First-principles data

RbSrMgBr5 [C2/c] by r2SCAN+rVV10 -> average electron effective mass 0.38 m_e
Hg3SeS2 [Cc] by GW (G0W0@HSE06) -> calculated band gap 0.24 eV